Calculated properties

Formula	Space group	Case	Method	Result
triclinic MoHg3O6	#2	-	r2SCAN+rVV10	crystal density 8.71 g/cm3; energy above the lowest-energy combination of other phases 51 meV atom⁻¹; crystal binding energy relative to isolated atoms 3.63 eV atom⁻¹
orthorhombic NbRbB2O6	#31	-	r2SCAN+rVV10	magnetization M 0.0 μB per atom
Mn3Fe	Pmmm	(100) surface	r²SCAN	surface energy 1.8 J/m^2
ordered inverse spinel Ga2MgO4	#91	(110) surface	r²SCAN	VBM depth below vacuum 6.6 eV
orthorhombic CdEr4S2	#63	-	isotropic Eliashberg theory in r2SCAN	isotropic Eliashberg Tc (r2SCAN) 0.2 K
sphalerite ZnTe	-	-	a thermal average over PBEsol's bands (fitted to HSE06's, with spin-orbit coupling)	electron conductivity effective mass (HSE06) 0.124 m_0
Ta7Fe6	R-3m	-	r²SCAN	K0 202 GPa
stannite InZn2CuSe4	-	temperature: 300, grain: 20, mass of: In, mass: 65.4	Boltzmann equation in r2SCAN, with In's mass set to 65.4	wave-like tunneling fraction of the lattice thermal conductivity at room temperature from the Boltzmann transport equation in r2SCAN with the mass of one element altered 2.01 %; relative weight of four-phonon processes in the scattering of heat-conducting phonons at room temperature after changing the mass of one atomic species (r2SCAN Boltzmann transport) 14.6 %; phonon mean free path at 50% cumulative lattice thermal conductivity at room temperature (BTE, r2SCAN, one element's mass changed) 132.4 nm; κL along a at room temperature (BTE, r2SCAN, one element's mass modified) 8.34 W/(m K); b-direction κph at room temperature from the Peierls–Boltzmann equation at the r²SCAN level, with one element assigned a different atomic mass 8.34 W/(m K); c-axis lattice thermal conductivity at room temperature from the Boltzmann transport equation in r2SCAN with the atomic mass of one element altered 8.46 W/(m K)